Simulation summary

α-quartz SiO₂(0001) surface with 9.7 geminal silanols/nm², band of the O-H stretch of hydrogen-bonded OH bonded to Si (3 modes per cell) at the reacting site after the step O-H* + HfCl4 → O-HfCl3* + HCl, 1.4 nm² cell by r2SCAN+rVV10 (remark: the product may have lower forms) => mean bond distance of the stretching bonds 0.983 Å, longitudinal Cartesian force constant between the bonded atoms 39.5 eV/Å², length of the H···O hydrogen bond 1.74 Å
clean monoclinic HfO₂(1̄11) surface, band of the Si-N stretch of N bonded to two C, Hf and Si (mixed with the symmetric Si-C stretch of CH3 bonded to Si; symmetric N-C stretch of CH3 bonded to N; one mode per cell) at the reacting site after the step SiMe2(NMe2)2 → SiMe2(NMe2)* + NMe2*, 1.3 nm² cell by rev-vdW-DF2 (remark: the product may have lower forms) => mean bond distance of the stretching bonds 1.817 Å
β-Si₃N₄(0001) covered with NH₂ (6.0 nm⁻²) and NH (6.0 nm⁻²), band of the Ru-C stretch of CH bonded to two C and Ru (mixed with the skeletal bend at CH bonded to two C and Ru; one mode per cell) at the reacting site after the step Ru(chd)(CO)3 → Ru(chd)(CO)2* + CO (chd = 1,3-cyclohexadiene), 1.5 nm² cell by r2SCAN+rVV10 (remark: the product may have lower forms) => mean bond distance of the stretching bonds 2.158 Å, longitudinal Cartesian force constant between the bonded atoms 8.3 eV/Å², contrib. of named motion to band 52 %
pristine Ru(0001), band of the Ru-O stretch of O bonded to Mo and Ru (mixed with the Mo-Cl stretch of Cl bonded to Mo; the higher in wavenumber of 2 such; one mode per cell) at the reacting site after the step MoO2Cl2 → MoO2Cl* + Cl*, 1.0 nm² cell by r2SCAN+rVV10 (remark: the product may have lower forms) => mean bond distance of the stretching bonds 2.072 Å, longitudinal Cartesian force constant between the bonded atoms 7.1 eV/Å², contrib. of named motion to band 77 %
Si(100)-(2×1) surface made up of H–Si–Si–OH dimers with all OH groups on one side of the row, band of the Hf-O stretch of O bonded to Hf and Si (mixed with the motion of the slab's own bonds; Si-O stretch of O bonded to Hf and Si; one mode per cell) at the reacting site before the step O-H* + O-HfCl3* → (O)2HfCl2* + HCl (earlier: HfCl4 binds at O-H and loses Cl as HCl), 1.2 nm² cell by rev-vdW-DF2 => mean bond distance of the stretching bonds 1.930 Å